Se on As's site next to Zn on Ga's site in zinc-blende GaAs (F-43m) (charge 0, atom: As with 1 Zn at 2.42 Å and 3 Ga at 2.43 to 2.44 Å, 2.4 Å from the defect) was studied in HSE06 ΔSCF on r²SCAN geometries (remark: such values missed their lab check; one k-point can split like atoms by about 0.3 eV), where its As 3d core-level shift relative to the perfect crystal equals -0.28 eV.

Within DFT (r2SCAN), zinc-blende SiC (3C, F-43m) with 3.12% Se substitution on the Si sublattice (1.5×10²¹ dopants/cm³) (non-SOC calculation, ordered array of charge-neutral dopants, undoped r2SCAN cell parameters, dopant point group -43m) (remark: the same calculation in HSE06 missed its lab check; another form is close in energy, and other methods may prefer it; the Fermi level is uncertain) is found to have a height of the Fermi level above the valence band top of 2.477 eV.

Within HSE06 on r²SCAN+rVV10 geometries, the tetragonal (P42/nmc) phase of Hf0.5Zr0.5O2 doped with Al on 12.5% of cation sites, with 3.12% of the O sites vacant for charge compensation (Hf14Zr14Al4O62 SQS supercell, one configuration, matched to the polar phase's (001) plane at -2% biaxial strain, own lowest-energy orientation) (remark: the same calculation in r2SCAN+rVV10 missed its lab check; the tetragonal cell is distorted, and is tetragonal only on average) is found to have an energy relative to the monoclinic film of 22.1 meV per formula unit.

A random O atom in amorphous In-Ga-Zn-O (In:Ga:Zn = 10:1:1) (no defects) was studied in LAK with a full core hole on r²SCAN geometries (remark: such values missed their lab check; a learned potential made the glass), where its arithmetic mean of the oxygen K-edge onsets of 56 sites (defined at 0.25 Mb, 1 eV spectral broadening, energy axis calibrated with the measured ZnO peak) equals 531.47 eV, its photon energy at which the O K-edge absorption cross-section rises to 0.25 Mb (lowest of 56 sites, 1 eV broadening, calibrated on the experimental ZnO peak) equals 530.81 eV, its upper end of the range of oxygen K-edge onsets across 56 sites (defined at 0.25 Mb, 1 eV spectral broadening, energy axis calibrated with the measured ZnO peak) equals 532.30 eV, its 1σ(E_onset) for O K-edge absorption over 56 sites equals 0.39 eV, its mean O K-edge leading-edge position at 0.25 Mb for the 5 sites with 2 In and 1 Ga in the first coordination shell (1 eV broadening, calibrated to the experimental ZnO peak position) equals 531.52 eV and its mean O K-edge leading-edge position at 0.25 Mb for the 3 sites with 2 In and 1 Zn in the first coordination shell (1 eV broadening, calibrated to the experimental ZnO peak position) equals 530.99 eV.

H2O2 cleavage of the Al-N bond in AlCl2(H2O)-NHAl(OH)2(H2O), a cluster model of AlN, in aqueous solution, with the O-O bond of H2O2 left intact (pathway with the entering group first bound to the metal, at 1 M etchant with 3 more explicit waters) was studied in ωB97M-V/C-PCM//B3LYP-D4 (remark: this method missed its lab check; the change with temperature is unreliable; the metal has fewer neighbors than in many solids, so may react far more easily than its film; the metal may hold too few waters; ωB97M-V's barriers on metals are below measured ones; forms with a further bridge, which can be much lower, were left out), where its log10(k_Eyring/s⁻¹) per bond at 80 °C with 1 mol/L etchant equals 1.6.

Within r²SCAN+rVV10, the etch step (*Ge)(*GeF)GeF2 + HF(g) → (*GeF)GeF3 + *GeH (HF breaking the Ge-Ge back bond; once the site has reacted with 1 F2) on Ge(110), with one F on each top Ge atom (1.36 nm² cell) (remark: this method missed its lab check on barriers) is found to have an intrinsic activation barrier (referenced to the adsorbed reactants) of 1.19 eV, a barrier height relative to the separated reactants of 0.72 eV and a ΔE‡_rev of 1.14 eV.

Within r²SCAN+rVV10, one O atom on free-standing monolayer h-BN with a four-atom hole (one N and its three neighbours) (at the transition state for passing through) (remark: bonds of the sheet break open) is found to have an ω_max of the guest (harmonic, fixed sheet) of 804 cm⁻¹ and an ω_harm of the guest (2nd highest mode, fixed sheet) of 718 cm⁻¹.

An O atom (bonded to 1 In and 3 Zn at 1.95 to 2.28 Å) (the lower in coupling of 2 such) in amorphous In-Zn mixed oxide with a molar In-to-Zn ratio of 1:3 (defect-free, melt-quenched sample 5) was studied in DFT (r2SCAN) (remark: such values missed their lab check; a learned potential made the glass), where its NQCC C_Q for ¹⁷O equals 2.81 MHz and its electric-field-gradient (EFG) asymmetry η equals 0.83.

A surface O atom (bonded to H and Si, and to Ga of the adsorbate; donating an H bond to O; 0.1 Å below the adsorbate-free surface's top heavy atom) beside intact adsorbed GaI3 on (101)-oriented α-cristobalite SiO2 with a single-silanol surface concentration of 4.9 × 10¹⁴ cm⁻² (areal coverage of 0.61 per square nanometer) was studied in r²SCAN ΔSCF on r²SCAN+rVV10 geometries (remark: its lab check passed, but had no case like this), where its O 1s core-level binding energy (CLBE, from the surface's pre-adsorption vacuum level, aligned to one measured peak) equals 539.28 eV, its O 1s core-level shift with respect to the substrate line equals 1.30 eV, its initial-state contribution to the substrate-referenced oxygen 1s binding-energy shift equals 1.51 eV and its ΔBE_final(O 1s) vs. substrate peak equals -0.21 eV.

An O atom (neighbours In at 2.15 Å (which has 6 O), In at 2.16 Å (5 O), In at 2.22 Å (6 O), Zn at 2.39 Å (5 O)) in amorphous In-Zn mixed oxide with a molar In-to-Zn ratio of 2:1 (defect-free, melt-quenched sample 5) was studied in LAK ΔSCF on r²SCAN geometries (remark: not checked against measurements; a learned potential made the glass), where its XPS chemical shift ΔE_b of the O 1s level relative to its mean in the defect-free film equals -0.45 eV.

the transition state of the gas-phase protolysis WHCp2(OH) + H2O → WCp2(OH)2 + H2 (reaction path with 2S+1 = 1) was studied in ωB97X-D3(BJ), where its absolute frequency of the imaginary mode equals 732 cm⁻¹, its additional inter-reactant W–H bond distance equals 1.90 Å, its Mayer bond order for the additional inter-reactant W-H bond equals 0.27 and its Hirshfeld fragment charge (first reactant) equals 0.12 e.

Within r²SCAN + one-dimensional multiphonon theory with HSE06 coupling, Ge on La's site in hexagonal La2O3 (P-3m1) (net spin 1 μB at charge 0 and 0 μB at charge -1, in a metastable form at charge -1) (remark: one charge is never the lowest (negative U); from an extrapolated curve; depends on where the coupling is taken; such values missed their lab check badly, and real capture can be far faster) is found to have a direct MPE electron capture cross section at 300 K (initial charge 0) of 1.9e-16 cm².

Within r²SCAN+rVV10, a surface Ir atom (bonded to 9 Ir, and to N of the adsorbate; 0.2 Å above the adsorbate-free surface's top heavy atom; one of 2 alike) beside intact adsorbed HfCp(NMe2)3 on clean Ir(111) surface (areal coverage of 0.98 per square nanometer) (remark: partly dissociated, with a bond stretched by over 18%) is found to have a d_min(Ir–Ir) of 2.69 Å, an upper end of the Ir–Ir bond-length range of 2.82 Å and an Ir–N(ads) bond length of 2.15 Å.

nitrogen in place of oxygen plus added hydrogen close to where amorphous Al2O3 meets the (001) surface of bixbyite-phase In2O3 (7.2 Å past interface 1 into the bixbyite In2O3) was studied in hybrid DFT (HSE06) (remark: one site in one model; the defect moves or rebonds away from this site; an unsure charge correction; the passivant doesn't stay bonded at the defect; a nearby site is lower; a lower state of another sort isn't counted; includes a wider rearrangement of the stack; its depth differs with its charge; not checked against measurements), where its binding energy (positive if bound) relative to interstitial H 7.3 Å into the bixbyite In2O3 (Fermi level at the VBM of bixbyite In2O3) equals -0.04 eV.

Within r²SCAN+rVV10, isolated Sb_ad on Cl:Si(100)-(2×1) (one Si–Cl bond per dimer atom) (remark: the adatom is metastable, as it's lower once it enters or rearranges the surface) is found to have a distance to the closest Cl atom at the energetically most favorable site of 3.91 Å, an adsorption height at the most stable site, measured from the clean surface's topmost atom of 2.82 Å, a q_Bader at the most stable adsorption site of 0.06 e and an unsigned Hirshfeld spin moment of the adatom in its ground-state adsorption site of 2.84 μ_B.

Within r²SCAN on r²SCAN+rVV10 geometries, a C atom (bonded to N and 3 C) of intact adsorbed Ta(NtBu)(NEt2)3 on clean C54-TiSi2(001) slab (areal coverage of 0.64 per square nanometer) (remark: the thin slab distorts; the surface is metastable, as it has a lower form; partly dissociated, with a bond stretched by over 18%; at best metastable, as a reacted form is lower; a bond of the surface opens) is found to have a Bader atomic charge q(C) in the electronic ground state of 0.50 e, a Bader charge of C with the core hole (hole charge included) of -0.62 e and an adsorbate Bader electron gain in the core-hole state (overstates charge transfer) of 0.59.